We ran r2SCAN+rVV10 on one Al atom on substrate-free graphene with a hexagonal six-atom vacancy whose 6 undercoordinated edge atoms are exchanged for N (remark: not checked against measurements; the atom falls into the opening, which then holds it; leaving the opening costs more) and found that its barrier to cross the sheet from its landing position is 0.00 eV.